| Formula | Space group | Case | Functional | Defect formation enthalpy ΔHf [eV] |
|---|---|---|---|---|
| Ga₃Mo₆N₂Zn | R32, #155 | neutral V_N center, N-rich | r2SCAN | 0.85 |
| TaMo35N19 | Cm | neutral N vacancy, N-rich | r2SCAN | 0.38 |
| Nd28C2O41 | P3 | neutral Nd vacancy, Nd-rich | r2SCAN | 6.20 |
| O₆SnTi₂ | P4₂/mnm, #136 | neutral V_O center, O-rich | r2SCAN | 4.12 |
| MgZnO2 | I41/amd | neutral O vacancy, O-rich | HSE06 | 5.43 |
| cristobalite-type boron arsenate | I4̄, #82 | neutral V_O center, O-rich | r2SCAN | 2.73 |
| LiO₃₁ScZr₁₅ | P1, #1 | neutral V_Zr center, Zr-rich | r2SCAN | 1.55 |
| PrPa2O6 | P-3m1 | neutral O vacancy, O-rich | r2SCAN | 6.10 |